DFT results

* tetragonal HfGeO4 (hafnium germanate) [No. 88], Sb substituting for Ge (Sb_{Ge}), 1/4 substitution: PBE total spin magnetic moment of the cell 0.993 μB, largest on-site spin moment 0.247 μB
* hexagonal LiAuSn(10-10) surface [No. 194], 4.1 Å thick: PBE nearest-neighbor distance averaged over all atoms 2.795 angstrom, geometric slab thickness excluding atomic radii 2.883 angstrom, shortest interatomic distance 2.656 angstrom
* tetragonal YSc3InN5 [No. 107]: PBEsol formation energy -1.51 eV/atom
* NbCrGe [P-62m], (10-10) surface, 11.6 Å film: PBEsol (remark: doubtful) workfunction 4.40 eV
* orthorhombic HfGeSi2O8 [No. 25]: HSE06@PBE calculated max. energy gap near EF 4.717 eV, calculated ε(lowest unoccupied) − ε(highest occupied) 4.717 eV
* V3Si4As2 [C222]: PBEsol formation energy -0.42 eV/atom
* Td-tungsten ditelluride: LDA D(E) averaged from about 0.4 eV below to about 0.4 eV above EF 0.275 states/eV per atom
* rhombohedral Mg2Cd2HgS5(11-20) surface [No. 160], 4.1 Å thick: PBEsol nearest-neighbor distance averaged over all atoms 2.408 angstrom, geometric slab thickness excluding atomic radii 2.575 angstrom, shortest interatomic distance 2.365 angstrom